compound & system & theory & shortest adsorbate–surface O–Ru distance [Å] & minimum H···O distance of the O–H···O hydrogen bonds donated by the adsorbate [Å] & largest change in Si-O bond length on adsorption [Å] & largest change in Si-C bond length on adsorption [Å] & largest change in O-H bond length on adsorption [Å] \\
\hline
SiMe3(OH) adsorbed on Ru(0001), with a quarter layer of O in hcp hollows (2×2) & molecular adsorbate, areal density 0.99 nm⁻² & r2SCAN+rVV10 & 2.22 & 2.04 & 0.048 & -0.017 & 0.015 \\